PBEsol gives InAl3P2Sb2 (Cm) a softest optical mode frequency at q = 0 (negative if unstable) of 41.58 cm-1.
r²SCAN predicts that hexagonal Ge2PTa6 (#189) has a density of states within about 0.2 eV of the Fermi energy of 0.809 states/eV per atom.
PET-OMat-S (machine-learned potential) predicts that Ta2MoRh (P4/mmm) has a V/N of 16.5 Å^3/atom.
PBEsol predicts that B3 beryllium monosulfide (remark: without LO-TO splitting) has a highest optical phonon frequency at Γ of 575 cm-1.
SevenNet-0 (machine-learned potential) gives tetragonal Y-Zn compound Y5Zn (#123) an elastic stiffness constant C44 of 4.36 GPa, a νH of 0.430, a polycrystalline P-wave velocity of 3.372 km s⁻¹, a speed of sound (shear waves, polycrystal) of 1.182 km s⁻¹ and an elastic Debye temperature θD of 129.5 K.
HSE06 gives tetragonal In2GaAl2P5 (indium gallium aluminum phosphide) (#119) a calculated bandgap energy of 2.24 eV.
r²SCAN gives trigonal HgSSeZn (#156) (under biaxial strain of +3% in the (0001) plane) (remark: without LO-TO splitting) a highest optical phonon frequency at Γ of 264 cm-1.
PBEsol predicts that hexagonal Hf2Ta3NbN6 (hafnium tantalum niobium nitride) (#187) has a V/N of 10.7 Å^3/atom.
In experiments on unstrained Ag (fcc, Fm-3m), the resistivity is 1.6 μΩ cm (293 K). r²SCAN predicts that Ag (Fm-3m) (-2% uniaxial strain along [110]) has a resistivity ρ at 300 K of 1.7 μΩ·cm.
r²SCAN predicts that cubic BiFeO6PbSr (#216) (remark: not the ground state; doubtful: the run may have ended in a false, metastable or unconverged electronic or spin state) has a softest optical mode frequency at q = 0 (negative if unstable) of -158.2 cm-1.
HSE06 gives CsTl2TaO4 (Cm) a mean bond length between the Cs site and its 4 nearest neighbours of 3.080 Å.
In the lab, unstrained Nb2O5 (N, C2/m) shows a highest zone-centre phonon of 995 cm⁻¹ (298 K). HISS predicts that R-Nb2O5 (C2/m) (-2% uniaxial strain along [001]) (remark: without LO-TO splitting) has a highest optical phonon frequency at Γ of 853 cm-1.